Computed values

Stillinger-Weber (force field) run on trigonal Cd5HgZn2S8 (P3m1, #156) (remark: without LO-TO splitting) finished: highest phonon wavenumber at q = 0 (without LO–TO splitting) = 443 cm^-1
r2SCAN meta-GGA run on KTlSe2 (I4/mcm) finished: average ε∞ = 6.606, direction-averaged n(0) = 2.570
HSE06 hybrid DFT run on Si5C2Ge3 (R3m), at 2 GPa finished: mean atomic volume = 16 Å^3/atom
r2SCAN meta-GGA run on trigonal RbScSnBr6 (P312, #149) (remark: without LO-TO splitting) finished: highest phonon wavenumber at q = 0 (without LO–TO splitting) = 236 cm^-1